Calculated properties

Formula, System, Method, Remark, Result
amorphous HfO2 with 6.7 OH per nm², "tetraisopropoxohafnium adsorbed on a full inhibitor layer of acetic acid (bound by AcOH + OH* → C2H3O2* + H2O; 6.7 per nm²), 1.19 nm² cell", ωB97M-V//r2SCAN+rVV10, not checked against measurements; crowded by its periodic images; one patch of a glass that a learned potential made, molecular ΔE_ads (negative for binding) -1.19 eV
"TiN(111), with a full layer of O in the places of the next N, and H on one O in three", "reaction Ru(tmm)(CO)3 → Ru(tmm)(CO)2* + CO (Ru(tmm)(CO)3 = tricarbonyl(trimethylenemethane)ruthenium) at a full inhibitor layer of 3-hexyne (bound by hexyne + H* → C6H11*; 3.1 per nm²), 1.62 nm² cell", rev-vdW-DF2//r2SCAN+rVV10, "not checked against measurements; from a constrained structure, not a true saddle", "E_TS relative to the separated reactants 5.67 eV; surface reaction barrier starting from the adsorbed state 6.01 eV; shift of the transition-state energy by the inhibitor, inhibited less uninhibited surface, each at its best site 4.47 eV"
clean W(110), "reaction C9H13O3Si* + H2 → SiPh(OMe)3 + H* at a full inhibitor layer of trimethoxy(phenyl)silane (bound by SiPh(OMe)3 → SiC9H13O3* + ½ H2; 1.3 per nm²), cell footprint 1.48 nm², gas pressure set to 10 Pa", transition-state theory on r2SCAN+rVV10, this method missed its lab check on layers' densities and losses; some of the layer's molecules broke further as it was packed, "lg(k_des/s⁻¹) for gaseous product desorption, T = 250 °C -17.0; log10 of the reaction probability per impingement at T = 250 °C -20.1"
"methylated amorphous SiO2 (a model of SiOCH), with 2.8 Si-CH3 and 1.4 OH per nm²", "reaction [C9H17N2]* + Ru(tmm)(CO)3 → [C9H17N2]Ru(tmm)(CO)2* + CO (Ru(tmm)(CO)3 = tricarbonyl(trimethylenemethane)ruthenium) at a full inhibitor layer of 1,3-diisopropylimidazol-2-ylidene (bound by IiPr + H* → C9H17N2*; 0.7 per nm²), 1.45 nm² cell, gas at 10 Pa", transition-state theory on optB88-vdW//r2SCAN+rVV10, "not checked against measurements; a higher saddle may lie on the way; an upper limit; from a constrained structure, not a true saddle; one patch of a glass that a learned potential made; the slab may have a lower form; with estimated vibrations", Arrhenius activation energy for reaction from the adsorbed state (250 °C) 2.57 eV; log10(k/s⁻¹) from the adsorbed state at 250 °C -11.6; log10 of the reaction probability per impingement at T = 250 °C -23.0
amorphous Al2O3 surface bearing 7.2 OH groups per nm², "reaction O-H* + ZnEt2 → O-ZnEt* + C2H6 (ZnEt2 = diethylzinc) at a full inhibitor layer of (dimethylamino)trimethylsilane (bound by SiMe3(NMe2) + H* → SiC3H9* + C2H7N; 2.7 per nm²), less one molecule per cell,, cell footprint 1.11 nm², gas pressure set to 10 Pa", transition-state theory on optB88-vdW//r2SCAN+rVV10, not checked against measurements; one patch of a glass that a learned potential made; the slab has a lower form; with estimated vibrations, "Arrhenius activation energy for reaction from the adsorbed state (250 °C) 0.44 eV; log10(k/s⁻¹) from the adsorbed state at 250 °C 8.9; base-10 logarithm of the reverse rate coefficient in s⁻¹ at 250 °C -5.4; Arrhenius activation energy for product desorption into the gas phase at 250 °C 0.44 eV; lg(k_des/s⁻¹) for gaseous product desorption, T = 250 °C 10.7; log10 of the reaction probability per impingement at T = 250 °C 0.0"
bare Ru(0001), "reaction Hf(NMe2)4 → Hf(NMe2)3* + NMe2* (Hf(NMe2)4 = tetrakis(dimethylamido)hafnium) at a full inhibitor layer of 1,2-ethanedithiol (bound by ethanedithiol → C2H5S2* + ½ H2; 3.2 per nm²), less one molecule per cell,, 1.57 nm² cell, gas at 10 Pa", transition-state theory on rev-vdW-DF2//r2SCAN+rVV10, "not checked against measurements; an unconfirmed saddle; the inhibitors move aside, over an unknown barrier; with estimated vibrations", log10(k/s⁻¹) from the adsorbed state at 250 °C -1.3
"W native oxide, modeled as a-WO3 with 4.1 OH/nm²", "H2 adsorbed on a full inhibitor layer of trimethoxy(propyl)silane (bound by Si(nPr)(OMe)3 + H* → SiC5H13O2* + CH4O; 2.0 per nm²), 1.46 nm² periodic slab model", transition-state theory on optB88-vdW//r2SCAN+rVV10, r2SCAN+rVV10 missed its lab check on layers' densities and losses; one patch of a glass that a learned potential made, "lg(k_des/s⁻¹), molecular desorption, T = 150 °C 12.6; lg(k_des/s⁻¹), molecular desorption, T = 250 °C 12.6; lg(k_des/s⁻¹), molecular desorption, T = 350 °C 12.6; lg(k_des/s⁻¹), molecular desorption, T = 450 °C 12.6"
"Si(100)-(2×1), with one H on each dimer atom, carrying the product of Si-H* + MoCp2H2 → Si-MoH2(C5H5)* + CpH", "H2 adsorbed, cell footprint 1.18 nm², gas pressure set to 10 Pa", transition-state theory on ωB97M-V//r2SCAN+rVV10, not checked against measurements; the precursor's own reaction is doubtful, "common logarithm of the fraction of sites occupied by the intact molecule at equilibrium at 250 °C, disregarding reactions -6.4"
clean Cu(100), "bis(ethylcyclopentadienyl)ruthenium adsorbed on a full inhibitor layer of butanethiol (bound by BuSH → C4H9S* + ½ H2; 5.9 per nm²), 1.01 nm² periodic slab model", transition-state theory on r2SCAN+rVV10, not checked against measurements; crowded by its periodic images; with estimated vibrations, "activation energy for molecular desorption from the Arrhenius equation at 250 °C 0.59 eV; base-10 logarithm of the Arrhenius A factor for non-dissociative desorption in s⁻¹ at 250 °C 18.2; lg(k_des/s⁻¹), molecular desorption, T = 150 °C 11.2; lg(k_des/s⁻¹), molecular desorption, T = 250 °C 12.6"
"β-Si3N4(0001) with 6.0 OH and 6.0 NH per nm², carrying the product of O-H* + Ru(EtCp)(NC4H4) → O-Ru(EtCp)* + pyrrole", "reaction Ru(EtCp)* + H2 → RuH(EtCp)* + H* (with that H on an atom that held the fragment), cell footprint 1.50 nm², gas pressure set to 10 Pa", transition-state theory on optB88-vdW//r2SCAN+rVV10, "not checked against measurements; the product can fall back, so it assumes a further step that takes 1 s; the slab has a lower form", "common logarithm of the net per-site reaction rate in s⁻¹ at 150 °C, competition from other reactions ignored -12.3; common logarithm of the net per-site reaction rate in s⁻¹ at 250 °C, competition from other reactions ignored -12.1; common logarithm of the net per-site reaction rate in s⁻¹ at 350 °C, competition from other reactions ignored -11.9; common logarithm of the net per-site reaction rate in s⁻¹ at 450 °C, competition from other reactions ignored -11.8"
clean Mo(110), "reaction [C4H9O3P]H* + MoF6 → [C4H9O3P]MoF5* + HF at a full inhibitor layer of butylphosphonic acid (bound by BuPO3H2 → PC4H10O3* + ½ H2; 5.9 per nm²), cell footprint 1.54 nm², gas pressure set to 10 Pa", transition-state theory on optB88-vdW//r2SCAN+rVV10, "not checked against measurements; each molecule is taken to wait as the bound ion; from a constrained structure, not a true saddle; its electronic state is in doubt; with estimated vibrations", log10 of the reaction probability per impingement at T = 400 °C -28.7